Computed values

compound & system & theory & remark & result \\
\hline
vacant N site near the boundary between non-crystalline Al$_2$O$_3$ and non-crystalline Si$_3$N$_4$ & distance to interface 2 = 5.2 Å, in a-Si$_3$N$_4$, Si coordination number 3 & r2SCAN & one site in one model; one charge is only metastable; the defect moves or rebonds away from this site; its rebonding leaves an atom further out short of a bond; not converged with the cell's size; the same calculation in HSE06 missed its lab check & thermodynamic transition level ε(+3/+2) relative to the valence band maximum of amorphous Si$_3$N$_4$ 4.30 eV \\
N vacancy near the interface of SiO2 on Si3N4 (model 2) & distance to interface 2 = 4.9 Å, in a-Si$_3$N$_4$, Si coordination number 3 & HISS & one site in one model; the glass itself may hold the carrier; not converged with the cell's size; the same calculation in HSE06 missed its lab check & thermodynamic transition level ε(-1/-3) relative to the valence band maximum of amorphous Si$_3$N$_4$ 4.29 eV \\